BLYP predicts that Hf4NbFe5 (P4/mmm) (spins ferromagnetic) has a net spin moment of 0.12 μ_B/atom.
DFT (PBEsol) gives Cs2VF2I4 (I4/mmm) a net spin moment of 0.11 μ_B/atom.
DFT-LDA gives Na2LiFeH6 (P-3m1) (spins parallel) a net spin moment of 0.10 μ_B/atom.
DFT (PBEsol) gives Pb2FeBiO6 (Fm-3m) a net spin moment of 0.29 μ_B/atom.
DFT (PBEsol) gives CoGaGe (P4/nmm) (-2.4% biaxial strain in the (001) plane) a net spin moment of 0.12 μ_B/atom.
DFT (PBEsol) predicts that YMnOTe2 (C2/m) has a net spin moment of 0.79 μ_B/atom.
BEEF-vdW gives Fe4Pt3Ni2 (C2/m) (on the lattice of Fe4Pt3Pd2) a net spin moment of 1.56 μ_B/atom.
Measurements on unstrained NbCo2Al (L2_1, Fm-3m) find a saturation moment per atom of 0.338 μB. HSE06 hybrid DFT gives NbCo2Al (Fm-3m) (on the lattice of NbIr2Al) a net spin moment of 0.60 μ_B/atom.